DFT results

According to GFN1-xTB (tight binding), ordered Si$_{0.5}$Ge$_{0.5}$ (#119) (at 2 GPa) has a density of electronic states g(E) within roughly 0.2 eV on either side of the Fermi level of 0.432 states/eV per atom, a mean magnitude of the group velocity on the Fermi surface of 10.36 10⁵ m/s and an enthalpy difference with respect to wurtzite of 343.8 meV/atom.
According to PBEsol, Sr2HfNbO6 (P4/mmm) has a density of electronic states g(E) within roughly 0.2 eV on either side of the Fermi level of 0.215 states/eV per atom, a Hill shear modulus of 89.38 GPa, a Hill-averaged Young's modulus of 229.9 GPa, a stiffness matrix element C11 of 369.0 GPa, a stiffness matrix element C12 of 81.37 GPa and a stiffness matrix element C13 of 89.02 GPa.
According to PBE, MgCdZn$_{4}$O$_{6}$ (#156) has a m$_{e}$* of 0.17 mₑ.
According to PBE, β-silicon nitride (#176) has a wavenumber of the lowest-lying optical phonon at the Brillouin zone centre (negative if imaginary) of 173.8 1/cm.
According to RPBE, zincblende gallium bismuthide (-1% biaxial strain in the (110) plane) has a wavenumber of the lowest-lying optical phonon at the Brillouin zone centre (negative if imaginary) of 164.2 1/cm.
According to GLLB-SC, SiMoN2Br4 (Amm2) has a m$_{e}$* of 1.35 mₑ.
According to PBE, NbTiSi4 (F222) has a mass per unit volume of 4.846 g/cc, a mean nearest-neighbour distance of 2.549 angstrom, a lattice parameter a of 4.823 angstrom, a b of 8.343 angstrom, a c-axis lattice parameter of 8.621 angstrom and a mean distance d$_{avg}$ of the 10 nearest atoms from the Nb site of 2.707 angstrom.
At the LDA level, Bi$_{2}$SbSe$_{3}$ (#156) shows an average volume per atom of 27.7 Å³/atom.
At the GW (G0W0 from LDA) level, InAl$_{2}$As$_{3}$ (#156) shows a calculated band gap of 1.18 eV.
At the HSE06@PBE level, a sheet of HfSn2S5Se (+1.5% biaxial strain in its plane) shows a calculated direct band gap of 2.041 eV.
At the PET-OMAD-S (machine-learned potential) level, Ga$_{2}$Al$_{4}$NAs$_{5}$ (#156) shows an E$_{form}$ of -0.30 eV per atom.
At the PBE level, LiAg3Ir2O6 (C2/m) (-3% uniaxial strain along [010]) shows a longest center-to-vertex distance in the Ag coordination polyhedron of 2.137 angstrom and a mean lateral strain ε$_{lat}$ of 0.840 %.